Simulation summary

ωB97M-V/SMD//B3LYP-D4 predicts that aqueous acid attack by H3O⁺ on cluster-modeled Ga2O3 (GaF2(H2O)-OGa(OH)2(H2O)) with hydrolytic Ga-O bond rupture (hydrolytic pathway, 1 M etchant, 3 added explicit waters) (remark: this method missed its lab check; includes the metal's uptake of water; the metal may hold too few waters; forms with a further bridge, which can be much lower, were left out) has a ΔE_elec of the reactant complex vs. separated reactants of -118.3 kJ mol⁻¹ and an electronic energy of the product complex relative to the isolated reactants of -106.2 kJ mol⁻¹. ωB97M-V/SMD//B3LYP-D4 gives H3PO4-induced splitting of Sn(OH)3-OSn(OH)3 (SnO2 model cluster) at its Sn–O bond under aqueous conditions (extra explicit waters: 4, etchant: 1 M, path: new group binds to the metal first) (remark: this method missed its lab check; includes the metal's uptake of water; the metal may hold too few waters; forms with a further bridge, which can be much lower, were left out) a ΔE_elec of the reactant complex vs. separated reactants of -204.2 kJ mol⁻¹, an electronic energy of the first saddle point (Sn–O bond formation) measured from the separated reactants of -169.4 kJ mol⁻¹, an electronic energy, with respect to the isolated reactants, of the intermediate with the bond unbroken and a new group other than H2O bound to the metal centre of -220.1 kJ mol⁻¹ and an electronic energy of the product complex relative to the isolated reactants of -188.9 kJ mol⁻¹. ωB97M-V/SMD//B3LYP-D4 predicts that the aqueous cleavage of the Si-O bond of Si(OH)2-O in the ring Si(OH)2O(SiH2O)4 (a cluster model of SiO2) by HF2⁻ with NH4⁺ (3 additional explicit water molecules, 1 M preassociated etchant, associative pathway) (remark: this method missed its lab check) has a ΔE_elec of the reactant complex vs. separated reactants of -54.1 kJ mol⁻¹, an electronic energy of the first saddle point (Si–F bond formation) measured from the separated reactants of -32.1 kJ mol⁻¹, an electronic energy of the first intermediate (adduct) relative to the separated reactants of -49.1 kJ mol⁻¹, a relative electronic energy of TS2 (H transfer, separated reactants as zero) of -44.1 kJ mol⁻¹, an electronic energy of the adduct intermediate IM2 with respect to the separated reactants of -38.1 kJ mol⁻¹ and an electronic energy of the third saddle point (Si-O breaking) relative to the separated-reactant limit of -34.1 kJ mol⁻¹. ωB97M-V/SMD//B3LYP-D4 gives the aqueous cleavage of the Si-N bond of Si(CH3)(OH)2-NHSiH3 (a cluster model of SiCN) by HF2⁻ with NH4⁺ (3 further explicit waters, etchant at 1 mol/L, its parts already together, associative path) (remark: this method missed its lab check) a ΔE_elec of the reactant complex vs. separated reactants of -44.4 kJ mol⁻¹, an electronic energy of the first saddle point (Si–F bond formation) measured from the separated reactants of -6.3 kJ mol⁻¹, an electronic energy of the first intermediate (adduct) relative to the separated reactants of -18.6 kJ mol⁻¹, a relative electronic energy of TS2 (H transfer, separated reactants as zero) of -6.3 kJ mol⁻¹, an electronic energy of the adduct intermediate IM2 with respect to the separated reactants of -70.4 kJ mol⁻¹ and an electronic energy of the third saddle point (Si-N breaking) relative to the separated-reactant limit of -68.3 kJ mol⁻¹.